DFT results

1. OH⁻ cleavage of the Ge-O bond in GeH(SiH$_3$)$_2$-OH, a cluster model of SiGe, in aqueous solution, 3 added explicit waters, c(etchant) = 1 mol/L, along the associative path: ωB97M-V/C-PCM//B3LYP-D4 (remark: this method missed its lab check) complexation free energy at 25 °C (reactant complex minus separated reactants) 8.6 kJ/mol, free energy of TS1 (Ge–O formation with H transfer) relative to the isolated reactants at 25 °C 28.4 kJ/mol, ΔG$_{IM}$ relative to the sum of the isolated reactants (adduct intermediate, T = 25 °C) 23.7 kJ/mol, ΔG(TS2, Ge–O cleavage + H transfer) vs. separated reactants at 25 °C 33.4 kJ/mol, free energy of the product complex with respect to the isolated reactants at 25 °C 9.0 kJ/mol
2. hydroxylated monoclinic-phase HfO$_2$($\bar{1}$11) at 2.3 terminal plus 2.3 bridging OH per nm², reaction O-H* + GeCl4 → O-GeCl3* + HCl (first ligand exchange), simulation cell of area 1.31 nm²: r2SCAN+rVV10 (remark: not checked against measurements) reactant adsorption energy (negative if bound) -1.53 eV, ΔE$_{rxn}$ (separated reactants → separated products, best site found) -0.88 eV
3. amorphous Al2O3 on amorphous InGaZn4O7, O atom (bonded to 3 Al at 1.92 to 2.09 Å and 1 In at 2.04 Å; bonded to the added In; 1.9 Å into the amorphous Al2O3 from the interface) at In on Al's site (charge 0; 2.1 Å into the amorphous Al2O3 from the interface) in a stack: HSE06 hybrid DFT (remark: one small model of the interface) IAO atomic charge of oxygen in the electronic ground state -0.85 e
4. MoC (P-6m2), Fe migration by the vacancy mechanism, on C's site, paired with a vacancy of C: r2SCAN meta-GGA (remark: not checked against measurements) vacancy–solute binding energy, positive for attraction 0.27 eV
5. gas-phase ligand exchange Al(CH3)2Cl + Si(CH3)3(N(CH3)2) → Al(N(CH3)2)(CH3)Cl + Si(CH3)4: PW6B95-D3(BJ)//ωB97X-D3(BJ) (remark: not checked against measurements) enthalpy of reaction at 298 K -37.3 kJ/mol
6. OH-terminated 4H-SiC(0001), one OH per outermost Si atom, ordered monolayer of the aminosilane C16H21NSi (O-H* + R-SiMe2(NMe2) → O-SiMe2R* + HNMe2, R = biphenyl-4-yl): optB88-vdW on rev-vdW-DF2 geometries (remark: not checked against measurements; on the hexagonally stacked one of this polytype's two terraces; a small difference, which magnifies errors) energy change per molecule added on taking the packing density from 2.44 to 3.05 per nm² (negative if energy is released) -0.5 eV
7. α-cristobalite SiO$_2$(101) surface with a single-silanol density of 4.9 nm⁻², reaction O-H* + VCp2 → O-V(C5H5)* + CpH (first ligand exchange), surface supercell of 1.63 nm²: r2SCAN+rVV10 (remark: a second program differs on some of this step's energies) length of the newly formed V-O bond in the product 1.87 Å
8. MgZn3Se4 (P-43m), Re on Zn's site, an ordered alloy: DD-RSH-CAM FWHM at 300 K of the luminescence from hole capture by a centre of charge 0 0.39 eV
9. CuCl(110), reaction Cu(py)* + Cl* → Cu vacancy + CuCl(py)(g) (py = pyridine) at a top Cu atom (originally bonded to 3 Cl), 1.60 nm² cell: RPBE//r2SCAN+rVV10 (remark: not checked against measurements; the whole slab distorted, so it may not be the real surface) energy cost of releasing the etch product from the surface into the gas phase -0.16 eV
10. bare Ta(110), etch step CF4(g) → CF (on 3 Ta) + 3 F (each on 3 Ta) (CF4 breaking its C-F bond), 1.23 nm² cell: transition-state theory on rev-vdW-DF2//r2SCAN+rVV10 (remark: not checked against measurements) lg(r/s⁻¹) per free surface site at 25 °C, starting from the gas at a pressure of 1 Torr -10.2, lg(r/s⁻¹) per free surface site at 250 °C, starting from the gas at a pressure of 1 Torr -4.3, lg(r/s⁻¹) per free surface site at 600 °C, starting from the gas at a pressure of 1 Torr -1.0, log10 k$_{ads}$→TS (s⁻¹) at 25 °C, adsorbed state as reactant -1.7
11. bare Rh(111), band of the Rh-C stretch of C bonded to Ni, O and Rh (mixed with the skeletal bend at Ni bonded to three C and three Rh; one mode per cell) at the reacting site after the step Ni(CO)4 → Ni(CO)3* + CO*, 1.0 nm² cell: rev-vdW-DF2 (remark: such values missed their lab check in r2SCAN+rVV10; the product may have lower forms) harmonic vibrational wavenumber ν̃ 434 cm-1
12. alpha-calcium fluoride, ($\mathrm{O_{F}}$–$\mathrm{Na_{Ca}}$) defect complex, charge +2, atom: F with 1 O at 1.43 Å, 1 Na at 2.56 Å and 2 Ca at 2.62 to 2.66 Å, 1.4 Å from the defect: r2SCAN meta-GGA (remark: HSE06 may give another structure) ground-state partial charge on fluorine from Bader analysis -0.19 e